Calculated properties

formula, symmetry, system, functional, remark, result
"antipolar orthorhombic (Pbca) HfO2 with Sr on 6.25% of the cation sites and compensating vacancies on 3.12% of the O sites, with the dopants filling adjacent cation planes in turn, normal to the polar phase's b axis", -, "stress-free, Hf30Sr2O62 cell", r2SCAN+rVV10, -, V per cation 33.56 Å3
the reaction Rh(acac)(cod)* + O* → Rh(cod)* + CH3C(O)2CHC(CH3)O* on Rh(211), -, "acac: acetylacetonate, cod: 1,5-cyclooctadiene", optB88-vdW//rev-vdW-DF2, this method puts whole depositions too far uphill, ΔE_rxn (species adsorbed separately) -0.34 eV
decomposition of chemisorbed or physisorbed CHNH2 to surface-bound CHNH and H on Al/Sc-terminated Al3Sc(111), -, -, harmonic transition-state theory on rev-vdW-DF2, this method missed its lab check on barriers, "log10 k_fwd (s⁻¹) at 200 °C 2.8; log10 k_fwd (s⁻¹) at 300 °C 4.6; log10 k_fwd (s⁻¹) at 400 °C 6.0; log10 k_b (s⁻¹ per site, unit coverages) at 300 °C 1.5"
SiC, P63mc, "substitutional Ga on the Si site at the C core of the basal 30° Shockley partial dislocation, 4H polytype, Burgers vector 1/3⟨1-100⟩, line along ⟨11-20⟩, glide plane (0001), core structure: glide set, with its core atoms paired along the line, one defect per 12.3 Å of line", r²SCAN, not checked against measurements, "(0/-1) transition level above the bulk valence band maximum for the defect at the dislocation core 0.56 eV; charge transition level ε(0/-1) in the bulk, relative to the VBM 0.13 eV"
clean Si(111)-2×2 with adatoms, -, "gain peak (mostly the symmetric Si-H stretch of SiH3 bonded to Si) in the infrared difference spectrum (after less before, reacting groups only, field normal to the surface, 20 cm-1 line width) of the step SiH4(g) → SiH3* + H* (at an adatom and the nearest rest atom (bare Si and bare Si)), 1.5 nm² cell", r2SCAN+rVV10, "not checked against measurements; this method's intensities are noisy on Si and Ge, and weak ones by twofold or more; the product may have lower forms", "integrated absorption intensity A gained per cell, as for one IR line of equal height 23 km/mol"
Pt in place of one Mo atom 0.7 Å below the stepped Mo(321) surface, -, -, rev-vdW-DF2, -, z(Pt) − z(top atoms of clean surface) -0.78 Å; off-site displacement of Pt 0.05 Å; r(Pt–nearest Mo) 2.64 Å; atoms-in-molecules (AIM) charge of platinum -1.12 e; maximum displacement of the host atoms 0.09 Å
sapphire (Al2O3), -, "O(i)-O(i), charge state 0", r²SCAN, such values missed their lab check, "initial-state contribution to the O 1s XPS binding-energy shift from the pristine crystal, averaged over 2 atoms 1.3 Å from the defect centre 1.38 eV; initial-state contribution to the O 1s XPS binding-energy shift from the pristine crystal, averaged over 2 atoms 1.6 Å from the defect centre 1.42 eV; initial-state contribution to the O 1s XPS binding-energy shift from the pristine crystal, averaged over 2 atoms 2.6 Å from the defect centre -0.55 eV; initial-state contribution to the O 1s XPS binding-energy shift from the pristine crystal, averaged over 2 atoms 3.2 Å from the defect centre -0.21 eV; initial-state contribution to the O 1s XPS binding-energy shift from the pristine crystal, averaged over 2 atoms 3.8 Å from the defect centre -0.28 eV"
OH-terminated amorphous HfO2 (6.7 OH nm⁻²), -, "reaction C4H12NOSi* + H2 → C4H13NOSi + H* at a full inhibitor layer of bis(dimethylamino)dimethylsilane (bound by SiMe2(NMe2)2 + H* → SiC4H12N* + C2H7N; 1.7 per nm²), 1.19 nm² surface unit cell", HSE06-D3(BJ)//r2SCAN+rVV10, r2SCAN+rVV10 missed its lab check on layers' densities and losses; one patch of a glass that a learned potential made, "reaction barrier from the adsorbed state 1.38 eV; transition-state energy referenced to the reactants at infinite separation 1.29 eV; ΔE_r for forming the adsorbed products from the non-interacting reactants 0.76 eV; ΔE, separated reactants → separated products 2.46 eV; energy cost of desorbing the volatile by-product 1.70 eV"
porous organosilicate glass (SiCOH) with two methyl groups to three Si (modelled as Si27C18O45H54), -, "one HCl molecule, at one cell's bottleneck, centred 3.18 Å from the nearest atom of the undisturbed glass, closest contact H to H 2.12 Å", r2SCAN+rVV10, "not checked against measurements; the glass is a bond-switching model; the top is approximate, as no saddle converged", "permeation barrier (highest point on the lowest-barrier path through the glass, relative to the free gas) -0.20 eV; bottleneck energy of the easiest diffusion path through the glass, relative to the most stable site 0.24 eV; ZPE correction to the activation energy of permeation 0.03 eV"
Ruddlesden-Popper Sr2TiO4, -, "(001) film at -2% biaxial strain, space group I4/mmm", r2SCAN+rVV10, not checked against measurements, O character of the VBM 0.97; CBM Ti fraction 0.95
amorphous InGaZnO4 with a low mass density of 5.53 g cm⁻³, -, "O atom (bonded to 2 In and 2 Zn; 2.81 Å from the defect) at an O vacancy holding one H (charge -1; as H on metal; the missing O was bonded to 1 Ga and 2 Zn; nearest metals Ga at 1.8 Å, Zn at 2.1 Å, Zn at 2.6 Å, In at 2.9 Å and Ga at 3.1 Å)", LAK on r2SCAN geometries, "such values missed their lab check; a learned potential made the glass; the structure isn't a minimum in HSE06; it may ionize in a larger cell; metals trap two of the electrons, and in HSE06 such forms are almost never as stable as charge +1; includes a lasting rearrangement of the glass", ¹⁷O C_Q -1.80 MHz
free pair of neutral silver and osmium atoms, -, "lowest-energy electronic solution found, head-on encounter, energy as E_CM", scalar-relativistic LDA, "not checked against measurements; lacks spin-orbit coupling, which matters here", r_min(E = 1 eV) 1.954 Å; r_min(E = 3 eV) 1.863 Å; r_min(E = 10 eV) 1.679 Å; r_min(E = 30 eV) 1.458 Å; r_min(E = 100 eV) 1.199 Å
amorphous In-Ga-Zn-O (In:Ga:Zn = 1:3:2), -, "H atom (neighbours Zn at 1.71 Å (which has 4 O), Zn at 1.86 Å (3 O); nearest O at 2.41 and 2.43 Å) with the most spin in its sphere at interstitial H (charge 0; as H on metal; nearest metals Zn at 1.7 Å, Zn at 1.9 Å, Zn at 2.7 Å, In at 2.8 Å and Zn at 2.8 Å)", r²SCAN, a learned potential made the glass; this form is never the stable one in HSE06, N_s↑ − N_s↓ in the atom's PAW sphere 0.206 electrons
interstitial Zn in amorphous MgAl2O4, -, Fermi level in the centre of the gap, r²SCAN, not checked against measurements; a learned potential made the glass, most stable charge state 2 e
reaction Al(CH3CH(CH2)CH3)3* → Al(CH3CH(CH2)CH3)2* + CH3CH(CH2)CH3* on Al-terminated RuAl(100), -, -, RPBE//rev-vdW-DF2, "the reactant is unbound in this method, so this means little", E_a from the adsorbed reactant 0.20 eV
pristine CoSi2(111) terminated by a complete Si–Co–Si triple layer, -, "surface Si atom (bonded to 3 Co and 2 Si, and to C of the adsorbate; level with the adsorbate-free surface's top heavy atom) beside intact adsorbed CF2, areal coverage of 0.91 per square nanometer", RPBE ΔSCF on r2SCAN+rVV10 geometries, "its lab check passed, but had no case like this; at best metastable, as a reacted form is lower", Si 2p3/2 XPS peak position on a Fermi-referenced binding-energy scale calibrated with one measured line 99.03 eV; binding energy offset of the silicon 2p3/2 photoemission peak from the substrate's own peak -0.47 eV
the gas-phase reaction MgH2 + NH3 → MgH(NH2) + H2, -, -, CCSD(T)//PBE0-D3(BJ), not checked against measurements; the barrier from the reactants' complex may be much higher, "enthalpy of activation, ΔH‡, at T = 298 K for a single step, with separated reactants as the zero of enthalpy 11.3 kJ/mol"
gaseous HfCp(OH), -, name: (cyclopentadienyl)(hydroxo)hafnium, binary-encounter-Bethe (BEB) theory on Hartree-Fock orbitals with an ωB97M-V threshold, not checked against measurements; Hartree-Fock's electronic state may differ from DFT's; spin-contaminated, total electron-impact ionization cross section Q_ion(50 eV) 17.4 Å²; total electron-impact ionization cross section Q_ion(70 eV) 18.0 Å²; total electron-impact ionization cross section Q_ion(100 eV) 17.3 Å²; total electron-impact ionization cross section Q_ion(200 eV) 13.6 Å²; total electron-impact ionization cross section Q_ion(500 eV) 7.97 Å²; total electron-impact ionization cross section Q_ion(1000 eV) 4.83 Å²
amorphous In-Ga-Zn-O (In:Ga:Zn = 1:3:6), -, "Zn atom (bonded to 4 O; 3.06 Å from the defect) at an O vacancy (charge 0; the missing O was bonded to 1 Ga and 3 Zn; nearest metals Zn at 1.5 Å, Zn at 1.6 Å, Zn at 1.9 Å, Ga at 2.6 Å and Zn at 3.1 Å)", r²SCAN, such values missed their lab check; a learned potential made the glass; includes a lasting rearrangement of the glass, ⁶⁷Zn quadrupolar coupling constant C_Q 14.8 MHz; EFG asymmetry parameter η 0.67
"AbA BaB stacking configuration of the H-WSTe-on-WSe2 bilayer (S-W-Te, S facing WSe2)", -, "site order bottom to top, uppercase = anion, coherently strained layers", HSE06 on r2SCAN+rVV10 geometries, not checked against measurements, absolute Γ-point VBM position (referenced to the vacuum above) -3.929 eV; contribution of layer 1 from the bottom to the valence band maximum 63 %; contribution of layer 2 from the bottom to the valence band maximum 37 %; conduction band edge at a fraction 0.56 of the path from Γ to K with respect to the vacuum level above the slab -2.853 eV; share of the CBM partial charge density in layer 1 from the bottom 2 %; share of the CBM partial charge density in layer 2 from the bottom 98 %
densified form of amorphous SiO2, -, "reaction Si-O + H2O → Si-OH + H-O of one molecule with one Si-O bond, initial state with the molecule next to one representative site: d(Si–O) = 1.62 Å, ∠Si–O–Si = 137°, attacked Si neighbors 4 O, leaving O neighbors 2 Si", r2SCAN+rVV10, the glass is a bond-switching model; other bonds change too, Bader charge on the attacked Si atom 3.27 e; Bader charge q(O) of the leaving atom -1.63 e; partial charge (Bader) on the molecule's O -1.42 e; AIM charge on the hydrogen atom being transferred 0.68 e
an isolated pair of neutral Ne and Ti atoms, -, "lowest electronic state found, spin-unrestricted", scalar-relativistic r2SCAN, -, N↑ − N↓ at 0.125 Å separation 2; N↑ − N↓ at 0.15 Å separation 2; N↑ − N↓ at 0.25 Å separation 0.00; N↑ − N↓ at 0.3 Å separation 0.00; N↑ − N↓ at 0.35 Å separation 0.00; N↑ − N↓ at 0.4 Å separation 0.00
SiO2/4H-SiC(11-20) interface, -, "C vacancy (charge +2; 3.8 Å into the 4H-SiC from the interface; nearest its centre are Si at 2.0 Å, Si at 2.0 Å and Si at 2.0 Å) in a stack", PBEsol on HSE06 geometries, atoms' shifts narrowly missed their lab check; one small model of the interface, "defect-induced Si 2p BE shift without final-state effects (mean of 3 atoms 2.0 Å from the defect center, lower signed value of the 2 site types there) 1.47 eV; initial-state Si 2p core-electron binding energy shift (ΔCEBE) induced by the defect on one atom lying 2.0 Å from its centre, the higher in value of 2 classes at that radius 1.54 eV; defect-induced C 1s BE shift without final-state effects (mean of 3 atoms 3.0 Å from the defect center, lower signed value of the 2 site types there) 1.10 eV; initial-state C 1s core-electron binding energy shift (ΔCEBE) induced by the defect on one atom lying 3.0 Å from its centre, the higher in value of 2 classes at that radius 1.14 eV; defect-induced C 1s BE shift without final-state effects (mean of 7 atoms 3.1 Å from the defect center, lower signed value of the 2 site types there) 1.07 eV; initial-state C 1s core-electron binding energy shift (ΔCEBE) induced by the defect on one atom lying 3.1 Å from its centre, the higher in value of 2 classes at that radius 1.23 eV"
unsupported (11-20) nanosheet of 10 cation layers taken from the wurtzite polymorph of GaN (P6_3mc), -, bare slab subjected to a biaxial strain of -2%, LDA on r2SCAN+rVV10 geometries, not checked against measurements, "γ_surf (mean of both faces, relative to the equally strained crystal) 2.16 J/m2; energy relative to the bulk wurtzite (P63mc) phase without strain 373.3 meV per cation; energy of the equally strained crystal that it was cut from relative to the bulk wurtzite (P63mc) phase without strain 3.3 meV per cation; absolute difference in E_vac between the top and bottom surfaces 0.00 eV"
protolytic elimination of HF from WF6 + HI to form WF5I in the gas phase, -, -, PBE0-D3(BJ)//ωB97X-D3(BJ), the same calculation in ωB97M-V missed its lab check on transition metals' reaction enthalpies, enthalpy change from reactants to products at 298 K 50.8 kJ/mol
"Sn-substituted Pca2₁ Hf0.5Zr0.5O2, 6.25% of cation sites", -, "fully relaxed, one Hf15Zr15Sn2O64 special quasirandom structure (SQS), single-domain, x_1 along the long axis and x_3 along P, with P referenced to fluorite", r2SCAN+rVV10, -, e33^clamped-ion 0.62 C/m2; ion-relaxation contribution to e33 -2.42 C/m2; clamped-ion elastic stiffness constant c33 438 GPa
NiSi2, Fm-3m, "site-exchange disorder, degree of long-range order η = 0.74, 1 for perfect order, 0 for a random alloy, no lattice vibrations, isotropic average", PBEsol + Kubo-Greenwood, not checked against measurements, residual electrical resistivity 97.4 μΩ-cm
Cl_O defect in a-In-Ga-O (In/Ga = 3/1), -, site-averaged, HSE, "a learned potential made the glass; not checked against measurements; some sites trap no further electrons; some of its traps are shallow in r2SCAN, and may ionise in a larger cell", (+/−) charge transition level below the CBM -0.82 eV
AlN(0001) (0.75 ML NH2 and 0.25 ML NH3 filling the Al top sites) + 4.0 HF adsorbed per nm², -, surface unit cell of 1.00 nm², RPBE//r2SCAN+rVV10, the polar slab has an unscreened field, surface-modification-induced change in vacuum level relative to the electrostatic potential at the slab center 0.60 eV
β-Si3N4, P63/m, point defect Pt(i), G₀W₀@r2SCAN + r2SCAN relaxation energies, "a lower state may be missing; spin-orbit coupling matters here, and is left out; less sure for a partly filled d or f shell; the host's gap may be too narrow; not converged with the cell's size; not checked against measurements", (+/0) charge transition level above the VBM 2.15 eV; (0/2−) charge transition level above the VBM 4.37 eV
Ta(CH3)3Cl adsorbed on N-terminated ε-TaN(10-11), -, -, rev-vdW-DF2, "some starts fell apart, so it may be short-lived", "q_Bader(ads) -0.28 e; ΔWF on adsorption, 1.12 nm² per adsorbate 0.03 eV; highest unscaled harmonic adsorbate frequency ω_max 3005 cm^-1"
AlSc, Pm-3m, "interstitial Cl (Cl(i)) diffusion, Cl2 pressure of 1 bar, dilute limit assumed, compound phases excluded", RPBE + harmonic transition-state theory on rescaled r2SCAN geometries and vibrations, not checked against measurements, log₁₀[Φ/(atoms m⁻¹ s⁻¹)] at 100 °C -15.2; log₁₀[Φ/(atoms m⁻¹ s⁻¹)] at 400 °C -0.4; log₁₀[Φ/(atoms m⁻¹ s⁻¹)] at 800 °C 6.5